Computed values

CCr4Cu2N (Pmm2), -1.5% uniaxial strain along [001]
functional: DFT (PBEsol)
maximum distance from C to its first-shell neighbors: 1.964 angstrom
average lateral strain: 0.316 %

Co4Ge5Nb (P4/mmm)
functional: PET-OMat-S (machine-learned potential)
min. optical phonon freq. at Γ (imag. as negative): 30.58 1/cm

Cs2Hg2Te3 (C2/m)
functional: PET-OMat-S (machine-learned potential)
G_VRH: 4.47 GPa
Young's modulus (Voigt–Reuss–Hill average): 11.78 GPa
Poisson's ratio (Hill): 0.317
polycrystalline longitudinal sound velocity: 1.729 km/s
vt (polycrystal): 0.895 km/s
Debye temperature from elastic constants: 84.10 K

C2N2Se (Cmce), at 6 GPa
functional: HISS
theoretical E_gap: 4.6 eV